PBE0-D3(BJ)/SMD//B3LYP-D4 run on SiF₃–AsH₂ cluster model of As-doped silicon with its Si–As bond cleaved by OH⁻ in aqueous solution, with 3 extra explicit water molecules and 1 M etchant, via an associative route (remark: this method missed its lab check) finished: Gibbs free energy of association of the separated reactants into the reactant complex at 25 °C = 35.2 kJ mol⁻¹, ΔG for forming the first intermediate, an adduct, from the separate reactants at 25 °C = -60.3 kJ mol⁻¹, Gibbs energy of the Si–As cleavage transition state (TS2) at 25 °C measured from the reactants at infinite separation = -17.6 kJ mol⁻¹, G(INT2) − G(separated reactants) at 25 °C (bond broken, new group on the center) = -32.1 kJ mol⁻¹, G_rel of intermediate 3 (bond cleaved, new substituent on the central atom, 25 °C, zero at isolated reactants) = -22.9 kJ mol⁻¹, relative Gibbs energy of the post-reaction complex (25 °C, separated reactants as zero) = -126.3 kJ mol⁻¹
r2SCAN-D4/SMD//B3LYP-D4 run on aqueous cleavage of the Si-H bond of Si(OSiH3)2(SiH3)-H (a cluster model of silicon's native oxide) by F⁻ with NH4⁺, 3 extra explicit H2O, [preassociated etchant] = 1 M, associative mechanism (remark: this method missed its lab check) finished: Gibbs free energy of association of the separated reactants into the reactant complex at 25 °C = 19.5 kJ mol⁻¹, ΔG‡(TS1) vs. separated reactants (Si–F formation, 25 °C) = 40.5 kJ mol⁻¹, Gibbs free energy change for forming the intermediate adduct from the separated reactants at 25 °C = 24.0 kJ mol⁻¹, Gibbs energy of the second transition state relative to the separated reactants (Si-N forms, Si-H breaks and H transfer, 25 °C) = 48.1 kJ/mol, relative Gibbs energy of the post-reaction complex (25 °C, separated reactants as zero) = -68.1 kJ mol⁻¹
r2SCAN-D4/SMD//B3LYP-D4 run on Ti–O bond cleavage in Ti(OH)₃-OTi(OH)₃ (a cluster model of TiO₂) by F⁻ in aqueous solution, no further explicit waters, etchant at 1 mol/L, a path on which the metal first binds the new group (remark: this method missed its lab check; includes the metal's uptake of water; the metal may hold too few waters; with so few waters the separated reactants lie too high, so the etchant seems too reactive; forms with a further bridge, which can be much lower, were left out) finished: Gibbs free energy of association of the separated reactants into the reactant complex at 25 °C = -83.9 kJ mol⁻¹, ΔG‡(TS1) vs. separated reactants (Ti–F formation, 25 °C) = -67.2 kJ mol⁻¹, G(intermediate) − G(separated reactants) at 25 °C (bond intact, new non-aqua ligand on the metal) = -100.2 kJ mol⁻¹, Gibbs energy of the Ti–O cleavage transition state (TS2) at 25 °C measured from the reactants at infinite separation = -53.7 kJ mol⁻¹, relative Gibbs energy of the post-reaction complex (25 °C, separated reactants as zero) = -72.0 kJ mol⁻¹
LC-ωPBE-D3(BJ)/SMD//B3LYP-D4 run on oxidative attack of H₂SO₅ on the Ge–Si bond of the Ge(OH)₃–SiH₃ cluster model of SiGe in water, 3 extra explicit H2O, preassociated etchant at 1 mol/L, multistep oxidation (remark: this method missed its lab check) finished: Gibbs free energy of association of the separated reactants into the reactant complex at 25 °C = 6.4 kJ mol⁻¹, Gibbs energy of the first transition state relative to the separated reactants (Si-O forms, Ge-Si breaks and 2 H transfers, 25 °C) = 76.4 kJ/mol, Gibbs energy of the reaction intermediate referenced to the infinitely separated reactants (after bond scission, with no group in its place, 25 °C) = 2.1 kJ mol⁻¹, Gibbs energy of the second transition state relative to the separated reactants (Ge-O forms, O-O breaks and 2 H transfers, 25 °C) = 81.1 kJ/mol, relative Gibbs energy of the post-reaction complex (25 °C, separated reactants as zero) = -439.0 kJ mol⁻¹
PBE0-D3(BJ)/SMD//B3LYP-D4 run on aqueous hydrolysis, with H₃PO₄ assisting, of the Si-O bond joining SiH(CH₃)₂ and OSiH₃ in a silylated-oxide or low-k-film cluster model, with 3 extra explicit water molecules and 1 M etchant, via an associative route (remark: this method missed its lab check) finished: Gibbs free energy of association of the separated reactants into the reactant complex at 25 °C = 19.3 kJ mol⁻¹, G(TS1) − ΣG(isolated reactants) at 25 °C (Si–O bond formation and 2 H transfers) = 93.8 kJ mol⁻¹, Gibbs free energy change for forming the intermediate adduct from the separated reactants at 25 °C = 92.5 kJ mol⁻¹, relative Gibbs energy of the post-reaction complex (25 °C, separated reactants as zero) = 28.7 kJ mol⁻¹
ωB97M-V/C-PCM//B3LYP-D4 run on cleavage of the Si–H bond in the SiGe cluster model SiH(GeH₃)(OH)-H by aqueous F⁻, with 3 extra explicit water molecules and 1 M etchant, via an associative route (remark: this method missed its lab check) finished: Gibbs free energy of association of the separated reactants into the reactant complex at 25 °C = 18.4 kJ mol⁻¹, ΔG for forming the first intermediate, an adduct, from the separate reactants at 25 °C = 21.3 kJ mol⁻¹, G(INT2) − G(separated reactants) at 25 °C (bond broken, new group on the center) = 75.0 kJ mol⁻¹, TS3 Gibbs energy vs. free reactants (2 H transfers, 25 °C) = 72.6 kJ mol⁻¹, relative Gibbs energy of the post-reaction complex (25 °C, separated reactants as zero) = -54.2 kJ mol⁻¹
ωB97M-V/C-PCM//B3LYP-D4 run on Hf–N bond cleavage in HfF₃-NH₂ (a cluster model of an oxidized hafnium nitride surface) by OH⁻ in aqueous solution, hydrolytic pathway, 1 M etchant, 3 added explicit waters (remark: this method missed its lab check; includes the metal's uptake of water; the metal may hold too few waters) finished: Gibbs free energy of association of the separated reactants into the reactant complex at 25 °C = -248.3 kJ mol⁻¹, ΔG_TS relative to the free reactants for Hf–N bond scission at 25 °C = -196.0 kJ mol⁻¹, relative Gibbs energy of the post-reaction complex (25 °C, separated reactants as zero) = -237.5 kJ mol⁻¹
LC-ωPBE-D3(BJ)/SMD//B3LYP-D4 run on acetic acid attack in water that cleaves the Si–O bond of a SiF₃-OSi(OH)₃ cluster used to model SiO₂, with 3 extra explicit water molecules and 1 M etchant, via an associative route (remark: this method missed its lab check) finished: Gibbs free energy of association of the separated reactants into the reactant complex at 25 °C = 15.0 kJ mol⁻¹, ΔG‡(TS1) vs. separated reactants (Si–O formation, 25 °C) = 20.7 kJ mol⁻¹, ΔG for forming the first intermediate, an adduct, from the separate reactants at 25 °C = 15.7 kJ mol⁻¹, Gibbs free energy of TS2 (Si–O bond formation) relative to the separated reactants at 25 °C = 43.4 kJ mol⁻¹, free energy of intermediate 2 (an adduct) with respect to the isolated reactants at 25 °C = 16.7 kJ mol⁻¹, G(TS3, Si-O breaking + H transfer) − G(separated reactants) at 25 °C = 49.9 kJ mol⁻¹
r2SCAN-D4/SMD//B3LYP-D4 run on aqueous cleavage of the Si-O bond of Si-OH at a corner of the cube Si8O12, whose other corners bear H (a cluster model of SiO2) by H3PO4, with 3 extra explicit water molecules and 1 M etchant, via an associative route (remark: this method missed its lab check) finished: Gibbs free energy of association of the separated reactants into the reactant complex at 25 °C = 8.2 kJ mol⁻¹, ΔG‡(TS1) vs. separated reactants (Si–O formation, 25 °C) = 57.5 kJ mol⁻¹, ΔG for forming the first intermediate, an adduct, from the separate reactants at 25 °C = 50.3 kJ mol⁻¹, free energy of intermediate 2 (an adduct) with respect to the isolated reactants at 25 °C = 67.5 kJ mol⁻¹, TS3 free energy vs. free reactants (Si-O bond rupture, 25 °C) = 72.0 kJ mol⁻¹, relative Gibbs energy of the post-reaction complex (25 °C, separated reactants as zero) = 9.6 kJ mol⁻¹
PBE0-D3(BJ)/SMD//B3LYP-D4 run on Si–C bond cleavage in the low-k organosilicate cluster model Si(OSiH₃)(OH)₂–CH₃ by F⁻ with NH₄⁺ in aqueous solution, 3 extra explicit H2O, [preassociated etchant] = 1 M, associative mechanism (remark: this method missed its lab check) finished: Gibbs free energy of association of the separated reactants into the reactant complex at 25 °C = 13.4 kJ mol⁻¹, ΔG‡(TS1) vs. separated reactants (Si–F formation, 25 °C) = 55.3 kJ mol⁻¹, Gibbs free energy change for forming the intermediate adduct from the separated reactants at 25 °C = 43.0 kJ mol⁻¹, ΔG of TS2 vs. separated reactants (Si–C cleavage + H transfer, 25 °C) = 163.8 kJ mol⁻¹, relative Gibbs energy of the post-reaction complex (25 °C, separated reactants as zero) = -65.3 kJ mol⁻¹
LC-ωPBE-D3(BJ)/SMD//B3LYP-D4 run on H₃PO₄ etching of the Si–O bond of Si(CH₃)₂–O in the cyclic cluster Si(CH₃)₂O(SiH₂O)₂ modelling a low-k organosilicate, in aqueous solution, 3 more waters included explicitly, 1 mol dm⁻³ etchant, proceeds directly with no adduct (remark: this method missed its lab check) finished: Gibbs free energy of association of the separated reactants into the reactant complex at 25 °C = 28.1 kJ mol⁻¹, ΔG_TS vs. isolated reactants (Si–O formation + Si–O scission + 3 H transfers, T = 25 °C) = 94.2 kJ mol⁻¹, relative Gibbs energy of the post-reaction complex (25 °C, separated reactants as zero) = 3.7 kJ mol⁻¹
ωB97M-V/C-PCM//B3LYP-D4 run on the aqueous cleavage of the In-N bond of In(NH2)2(NH3)-NHIn(NH2)2(NH3) (a cluster model of InN) by water, 3 further explicit waters, in pure water, hydrolysis (remark: this method missed its lab check; includes the metal's uptake of water; the metal may hold too few waters; forms with a further bridge, which can be much lower, were left out) finished: Gibbs free energy of association of the separated reactants into the reactant complex at 25 °C = -164.5 kJ mol⁻¹, ΔG_TS relative to the free reactants for In–N bond scission at 25 °C = -124.4 kJ mol⁻¹, relative Gibbs energy of the post-reaction complex (25 °C, separated reactants as zero) = -140.9 kJ mol⁻¹
LC-ωPBE-D3(BJ)/SMD//B3LYP-D4 run on aqueous oxidation of the Si-H bond of SiH-H on an edge of a ten-atom cage cut from silicon and capped with H, as on a (100) face (a cluster model of silicon) by H2O2 with F⁻, 3 extra explicit H2O, preassociated etchant at 1 mol/L, multistep oxidation (remark: this method missed its lab check) finished: Gibbs free energy of association of the separated reactants into the reactant complex at 25 °C = 25.4 kJ mol⁻¹, G(TS1) − ΣG(isolated reactants) at 25 °C (Si–O bond formation and 2 H transfers) = 76.9 kJ mol⁻¹, Gibbs free energy change for forming the intermediate adduct from the separated reactants at 25 °C = 82.8 kJ mol⁻¹, ΔG(25 °C) for separated reactants → TS2 (Si–H and O–O cleavage with H–O formation and H transfer) = 150.2 kJ mol⁻¹, relative Gibbs energy of the post-reaction complex (25 °C, separated reactants as zero) = -404.5 kJ mol⁻¹
ωB97M-V/SMD//B3LYP-D4 run on the aqueous cleavage of the In-O bond of InF2(H2O)-OIn(OH)2(H2O) (a cluster model of In2O3) by acid hydrolysis with H3O⁺, 3 further explicit waters, etchant at 1 mol/L, hydrolysis (remark: this method missed its lab check; includes the metal's uptake of water; the metal may hold too few waters; forms with a further bridge, which can be much lower, were left out) finished: Gibbs free energy of association of the separated reactants into the reactant complex at 25 °C = -107.3 kJ mol⁻¹, ΔG_TS relative to the free reactants for In–O bond scission at 25 °C = -58.0 kJ mol⁻¹, relative Gibbs energy of the post-reaction complex (25 °C, separated reactants as zero) = -77.4 kJ mol⁻¹
r2SCAN-D4/SMD//B3LYP-D4 run on aqueous cleavage of the B-O bond of [BF3-OSiH3]⁻ (a cluster model of borosilicate glass) by acid hydrolysis with H3O⁺, 3 more waters included explicitly, 1 mol dm⁻³ etchant, proceeds directly with no adduct (remark: this method missed its lab check) finished: Gibbs free energy of association of the separated reactants into the reactant complex at 25 °C = 10.6 kJ mol⁻¹, TS ΔG relative to infinitely separated reactants, B-O bond formation, B-O bond cleavage and H transfer, 25 °C = 99.9 kJ mol⁻¹, relative Gibbs energy of the post-reaction complex (25 °C, separated reactants as zero) = 20.5 kJ mol⁻¹
ωB97M-V/C-PCM//B3LYP-D4 run on aqueous cleavage of the Si-N bond of Si(OSi(OH)3)(OH)2-NHSiH3 (a cluster model of nitride with silica on it) by F⁻ with NH4⁺, 3 extra explicit H2O, [preassociated etchant] = 1 M, associative mechanism (remark: this method missed its lab check) finished: Gibbs free energy of association of the separated reactants into the reactant complex at 25 °C = -3.1 kJ mol⁻¹, ΔG‡(TS1) vs. separated reactants (Si–F formation, 25 °C) = 32.5 kJ mol⁻¹, ΔG for forming the first intermediate, an adduct, from the separate reactants at 25 °C = 6.2 kJ mol⁻¹, Gibbs free energy of the second transition state (H transfer) relative to the separated reactants at 25 °C = 28.1 kJ mol⁻¹, free energy of intermediate 2 (an adduct) with respect to the isolated reactants at 25 °C = 3.5 kJ mol⁻¹, G(INT3, adduct) − G(separated reactants) at 25 °C = 25.5 kJ mol⁻¹
LC-ωPBE-D3(BJ)/SMD//B3LYP-D4 run on NH₂O⁻ attack in aqueous solution that breaks the Si–Si bond of Si(OH)₂-Si on a (100)-type edge of a ten-atom silicon cage passivated with hydrogen, with 3 extra explicit water molecules and 1 M etchant, via an associative route (remark: this method missed its lab check) finished: Gibbs free energy of association of the separated reactants into the reactant complex at 25 °C = -28.1 kJ mol⁻¹, ΔG‡(TS1) vs. separated reactants (Si–O formation, 25 °C) = 20.6 kJ mol⁻¹, ΔG for forming the first intermediate, an adduct, from the separate reactants at 25 °C = 0.6 kJ mol⁻¹, G(INT2) − G(separated reactants) at 25 °C (bond broken, new group on the center) = -16.4 kJ mol⁻¹, Gibbs free energy of TS3 (H transfer) relative to the separated reactants at 25 °C = 6.9 kJ mol⁻¹, relative Gibbs energy of the post-reaction complex (25 °C, separated reactants as zero) = -84.6 kJ mol⁻¹
r2SCAN-D4/SMD//B3LYP-D4 run on cleavage of the Ge–H bond in the SiGe cluster model Ge(GeH₃)(SiH₃)₂-H by aqueous F⁻, 3 more waters included explicitly, 1 mol dm⁻³ etchant, proceeds directly with no adduct (remark: this method missed its lab check) finished: Gibbs free energy of association of the separated reactants into the reactant complex at 25 °C = 34.7 kJ mol⁻¹, free energy change at 25 °C from the separate reactants to the transition state for Ge-F bond making, Ge-H bond breaking and H transfer = 170.1 kJ mol⁻¹, relative Gibbs energy of the post-reaction complex (25 °C, separated reactants as zero) = 54.8 kJ mol⁻¹
PBE0-D3(BJ)/SMD//B3LYP-D4 run on the aqueous oxidation of the Si-H bond of Si(SiH3)3-H (a cluster model of silicon) by Cl2, 3 further explicit waters, etchant at 1 mol/L (remark: this method missed its lab check) finished: Gibbs free energy of association of the separated reactants into the reactant complex at 25 °C = 27.0 kJ mol⁻¹, relative Gibbs energy of the post-reaction complex (25 °C, separated reactants as zero) = -288.1 kJ mol⁻¹
PBE0-D3(BJ)/SMD//B3LYP-D4 run on Nb-O bond breaking by acid hydrolysis (H₃O⁺, aqueous) in the NbO(OH)₂-ONbO(OH)₂ cluster model of Nb₂O₅, hydrolytic pathway, 1 M etchant, 3 added explicit waters (remark: this method missed its lab check; includes the metal's uptake of water; the metal may hold too few waters; forms with a further bridge, which can be much lower, were left out) finished: Gibbs free energy of association of the separated reactants into the reactant complex at 25 °C = -1.5 kJ mol⁻¹, ΔG_TS relative to the free reactants for Nb–O bond scission at 25 °C = 23.5 kJ mol⁻¹, relative Gibbs energy of the post-reaction complex (25 °C, separated reactants as zero) = 13.2 kJ mol⁻¹
LC-ωPBE-D3(BJ)/SMD//B3LYP-D4 run on the aqueous cleavage of the Si-Si bond of Si(SiH3)(OH)2-SiH3 (a cluster model of silicon) by HF, no further explicit waters, etchant at 1 mol/L, direct path with no adduct (remark: this method missed its lab check) finished: Gibbs free energy of association of the separated reactants into the reactant complex at 25 °C = 4.2 kJ mol⁻¹, TS ΔG relative to infinitely separated reactants, Si-F bond formation, Si-Si bond cleavage and H transfer, 25 °C = 157.1 kJ mol⁻¹, relative Gibbs energy of the post-reaction complex (25 °C, separated reactants as zero) = -123.8 kJ mol⁻¹
ωB97M-V/SMD//B3LYP-D4 run on water attack on cluster-modeled SnO₂ (Sn(OH)₃-OSn(OH)₃) with Sn-O bond rupture in aqueous solution, hydrolysis pathway, in pure water, 4 extra water molecules treated explicitly (remark: this method missed its lab check; includes the metal's uptake of water; the metal may hold too few waters; forms with a further bridge, which can be much lower, were left out) finished: Gibbs free energy of association of the separated reactants into the reactant complex at 25 °C = -104.8 kJ mol⁻¹, transition-state Gibbs energy measured from the separated reactants, for breaking of the Sn-O bond and transfer of H, 25 °C = -60.6 kJ mol⁻¹, relative Gibbs energy of the post-reaction complex (25 °C, separated reactants as zero) = -79.1 kJ mol⁻¹
r2SCAN-D4/SMD//B3LYP-D4 run on the aqueous cleavage of the In-O bond of InCl2(H2O)-OIn(OH)2(H2O) (a cluster model of In2O3) by OH⁻, 3 further explicit waters, etchant at 1 mol/L, hydrolysis (remark: this method missed its lab check; includes the metal's uptake of water; the metal may hold too few waters; forms with a further bridge, which can be much lower, were left out) finished: Gibbs free energy of association of the separated reactants into the reactant complex at 25 °C = -87.1 kJ mol⁻¹, ΔG_TS relative to the free reactants for In–O bond scission at 25 °C = -60.0 kJ mol⁻¹, relative Gibbs energy of the post-reaction complex (25 °C, separated reactants as zero) = -65.7 kJ mol⁻¹
LC-ωPBE-D3(BJ)/SMD//B3LYP-D4 run on H₃PO₄ attack on a Ga(OH)₂(H₂O)-PH₂ cluster representing GaP with Ga–P bond rupture in aqueous medium, no further explicit waters, etchant at 1 mol/L, a path on which the metal first binds the new group (remark: this method missed its lab check; includes the metal's uptake of water; the metal may hold too few waters) finished: Gibbs free energy of association of the separated reactants into the reactant complex at 25 °C = -33.8 kJ mol⁻¹, Gibbs energy of activation for TS1 measured from the separated reactants (Ga-O formation and H transfer, 25 °C) = -15.3 kJ mol⁻¹, relative free energy ΔG of IM1 at 25 °C (bond still intact, new ligand other than water at the metal centre, separated reactants taken as zero) = -46.8 kJ mol⁻¹, ΔG(separated reactants → TS2) at 25 °C with 3 H transfers in TS2 = 0.6 kJ mol⁻¹, free energy of intermediate 2, with the bond unbroken and a new non-aqua ligand on the metal centre, relative to the isolated reactants at 25 °C = -42.8 kJ mol⁻¹, relative Gibbs energy of the post-reaction complex (25 °C, separated reactants as zero) = -34.9 kJ mol⁻¹
LC-ωPBE-D3(BJ)/SMD//B3LYP-D4 run on aqueous cleavage of the Si-O bond of SiF-O at a corner of the cube Si8O12, whose other corners bear H (a cluster model of SiO2) by OH⁻, with 3 extra explicit water molecules and 1 M etchant, via an associative route (remark: this method missed its lab check) finished: Gibbs free energy of association of the separated reactants into the reactant complex at 25 °C = 40.4 kJ mol⁻¹, ΔG‡(TS1) vs. separated reactants (Si–O formation, 25 °C) = 60.8 kJ mol⁻¹, Gibbs free energy change for forming the intermediate adduct from the separated reactants at 25 °C = -29.5 kJ mol⁻¹, Gibbs energy of the Si–O cleavage transition state (TS2) at 25 °C measured from the reactants at infinite separation = 13.0 kJ mol⁻¹, relative Gibbs energy of the post-reaction complex (25 °C, separated reactants as zero) = -30.1 kJ mol⁻¹
LC-ωPBE-D3(BJ)/SMD//B3LYP-D4 run on HF₂⁻-induced Si–Si cleavage of Si(OH)₃-SiF₃ in water (cluster model for Si), with 3 extra explicit water molecules and 1 M etchant, via an associative route (remark: this method missed its lab check) finished: Gibbs free energy of association of the separated reactants into the reactant complex at 25 °C = 8.8 kJ mol⁻¹, ΔG‡(TS1) vs. separated reactants (Si–F formation, 25 °C) = 34.8 kJ mol⁻¹, ΔG for forming the first intermediate, an adduct, from the separate reactants at 25 °C = 4.0 kJ mol⁻¹, free energy of the second transition state (Si–Si bond breaking) with respect to the isolated reactants at 25 °C = 31.8 kJ mol⁻¹, G(INT2) − G(separated reactants) at 25 °C (bond broken, new group on the center) = 9.5 kJ mol⁻¹, free energy of TS3 with respect to the isolated reactants at 25 °C for Si–O bond formation with 2 hydrogen transfers = 8.6 kJ mol⁻¹
ωB97M-V/SMD//B3LYP-D4 run on wet etching of the Si-O bond of SiF₃-OAl(OH)₃⁻ by HF₂⁻ (cluster model of a silicate of Al), with 3 extra explicit water molecules and 1 M etchant, via an associative route (remark: this method missed its lab check; continuum solvation is poor at so high a charge; includes the metal's uptake of water; the metal may hold too few waters; forms with a further bridge, which can be much lower, were left out) finished: Gibbs free energy of association of the separated reactants into the reactant complex at 25 °C = 22.2 kJ mol⁻¹, ΔG‡(TS1) vs. separated reactants (Si–F formation, 25 °C) = 35.3 kJ mol⁻¹, ΔG for forming the first intermediate, an adduct, from the separate reactants at 25 °C = -1.0 kJ mol⁻¹, ΔG(TS2, Si–O formation + H transfer) vs. separated reactants at 25 °C = 21.9 kJ mol⁻¹, free energy of intermediate 2 (an adduct) with respect to the isolated reactants at 25 °C = -3.5 kJ mol⁻¹, Gibbs free energy of TS3 (H transfer) relative to the separated reactants at 25 °C = 7.6 kJ mol⁻¹
LC-ωPBE-D3(BJ)/SMD//B3LYP-D4 run on HF attack on a SiF₃-NHBH₂ cluster representing SiBN with Si–N bond rupture in aqueous medium, with 3 extra explicit water molecules and 1 M etchant, via an associative route (remark: this method missed its lab check) finished: Gibbs free energy of association of the separated reactants into the reactant complex at 25 °C = 27.8 kJ mol⁻¹, G(TS1) − ΣG(isolated reactants) at 25 °C (Si–F bond formation and 2 H transfers) = 34.2 kJ mol⁻¹, ΔG for forming the first intermediate, an adduct, from the separate reactants at 25 °C = 4.6 kJ mol⁻¹, ΔG(separated reactants → TS2) at 25 °C with 2 H transfers in TS2 = 40.6 kJ mol⁻¹, free energy of intermediate 2 (an adduct) with respect to the isolated reactants at 25 °C = 19.7 kJ mol⁻¹, relative Gibbs energy of the post-reaction complex (25 °C, separated reactants as zero) = -35.7 kJ mol⁻¹
ωB97M-V/SMD//B3LYP-D4 run on oxidation of the Ga–P bond in the GaP cluster model Ga(OH)₂(H₂O)-PH₂ by HO₂⁻ in water, stepwise oxidative pathway, 1 M etchant, 3 added explicit waters (remark: this method missed its lab check; includes the metal's uptake of water; the metal may hold too few waters) finished: Gibbs free energy of association of the separated reactants into the reactant complex at 25 °C = -51.0 kJ mol⁻¹, Gibbs energy of the intermediate relative to the separated reactants (with the bond whole and no new group other than water on the metal after the oxidant has split, 25 °C) = -372.9 kJ/mol, ΔG‡ of TS2 (Ga–P scission with 2 H transfers, 25 °C) measured from the separated reactants = -324.2 kJ mol⁻¹
ωB97M-V/SMD//B3LYP-D4 run on the aqueous cleavage of the Si-N bond of Si(NH2)(OH)2-N(SiH3)2 (a cluster model of silicon nitride) by H2F3⁻, 3 further explicit waters, etchant at 1 mol/L, associative path (remark: this method missed its lab check) finished: Gibbs free energy of association of the separated reactants into the reactant complex at 25 °C = 0.3 kJ mol⁻¹, ΔG‡(TS1) vs. separated reactants (Si–F formation, 25 °C) = 16.0 kJ mol⁻¹, ΔG for forming the first intermediate, an adduct, from the separate reactants at 25 °C = -29.0 kJ mol⁻¹, ΔG(TS2, Si–F formation + H transfer) vs. separated reactants at 25 °C = -2.3 kJ mol⁻¹, free energy of intermediate 2 (an adduct) with respect to the isolated reactants at 25 °C = -26.9 kJ mol⁻¹, TS3 Gibbs energy vs. free reactants (2 H transfers, 25 °C) = 0.7 kJ mol⁻¹
ωB97M-V/SMD//B3LYP-D4 run on aqueous oxidation of the Si-Sb bond of SiF3-SbH2 (a cluster model of antimony-doped silicon) by peracetic acid, stepwise oxidative pathway, 1 M etchant, 3 added explicit waters (remark: this method missed its lab check) finished: Gibbs free energy of association of the separated reactants into the reactant complex at 25 °C = 29.4 kJ mol⁻¹, Gibbs energy of activation for TS1 measured from the separated reactants (Si-O formation and H transfer, 25 °C) = 42.4 kJ mol⁻¹, Gibbs free energy change for forming the intermediate adduct from the separated reactants at 25 °C = 31.1 kJ mol⁻¹, Gibbs energy of the second transition state relative to the separated reactants (Si-O forms, Sb-O forms, Si-Sb breaks, O-O breaks and H transfer, 25 °C) = 50.0 kJ/mol, relative Gibbs energy of the post-reaction complex (25 °C, separated reactants as zero) = -417.4 kJ mol⁻¹
r2SCAN-D4/SMD//B3LYP-D4 run on Si-Si bond oxidation by peracetic acid in water (Si cluster model Si(OH)₃-SiH₂F), stepwise oxidative pathway, 1 M etchant, 3 added explicit waters (remark: this method missed its lab check) finished: Gibbs free energy of association of the separated reactants into the reactant complex at 25 °C = 12.2 kJ mol⁻¹, free energy of the intermediate before bond cleavage with respect to the isolated reactants at 25 °C = 20.9 kJ mol⁻¹, ΔG‡ of TS2 measured from the separated reactants at 25 °C (Si–O formation with Si–Si and O–O scission) = 25.7 kJ mol⁻¹, relative Gibbs energy of the post-reaction complex (25 °C, separated reactants as zero) = -560.6 kJ mol⁻¹